First-principles data

[SevenNet-l3i5 (machine-learned potential)] Mg4GeSiO8 [P3m1, #156], +1.5% equibiaxial strain in (10-10): strain energy = 3.651 meV atom⁻¹, mean in-plane normal stress in the tension-positive convention = 3.461 GPa
[PBEsol] Sn5S2Se2Te [Imm2, #44], +0.75% equibiaxial strain in (010): strain energy = 1.081 meV atom⁻¹, mean in-plane normal stress in the tension-positive convention = 0.894 GPa
[PBEsol] KLaRu2O6 [I-42m], +1.5% biaxial strain in the (001) plane, other dimensions held (remark: doubtful): strain energy = 6.259 meV atom⁻¹, mean in-plane normal stress in the tension-positive convention = 5.694 GPa
[PET-OMat-S (machine-learned potential)] Cs2AlGaS4 [C2, #5], -2.4% equibiaxial strain in (001): strain energy = 3.079 meV atom⁻¹, mean in-plane normal stress in the tension-positive convention = -0.667 GPa
[SevenNet-l3i5 (machine-learned potential)] CrSe2, 2D sheet, uniaxial strain of +2% in the sheet plane, transverse to the shortest primitive vector: strain energy = 1.172 meV atom⁻¹, uniaxial membrane stress (negative in compression) = 0.539 N/m
[LDA] NaZnAs [P4/nmm, #129], +2.25% (001) biaxial strain, out-of-plane dimension fixed: strain energy = 7.789 meV atom⁻¹, mean in-plane normal stress in the tension-positive convention = 2.745 GPa
[PBE] HT-clinoenstatite MgSiO3, +0.5% equibiaxial strain in (010): strain energy = 0.294 meV atom⁻¹, mean in-plane normal stress in the tension-positive convention = 1.171 GPa
[PET-OMAD-S (machine-learned potential)] Hf2Zr2Ti3N7 [R3m, #160], -0.75% equibiaxial strain in (0001): strain energy = 1.468 meV atom⁻¹, mean in-plane normal stress in the tension-positive convention = -2.997 GPa
[SevenNet-l3i5 (machine-learned potential)] Fe2AlB2 [Cmmm], -0.5% biaxial strain in the (100) plane: strain energy = 0.217 meV atom⁻¹, mean in-plane normal stress in the tension-positive convention = -0.744 GPa
[PET-OMAD-S (machine-learned potential)] Ag6ZnSn [Pmm2, #25], +2.4% (100) biaxial strain, out-of-plane dimension fixed: strain energy = 12.18 meV atom⁻¹, mean in-plane normal stress in the tension-positive convention = 4.500 GPa
[SevenNet-l3i5 (machine-learned potential)] Fe4Co3Ni [Pmm2], +1% biaxial strain in the (010) plane: strain energy = 2.492 meV atom⁻¹, mean in-plane normal stress in the tension-positive convention = 3.594 GPa
[PBE] KLaHf2O6 [I-42m, #121], under uniaxial strain of +1.5% in the [001] direction: strain energy = 2.444 meV atom⁻¹, uniaxial stress (tension positive) = 3.845 GPa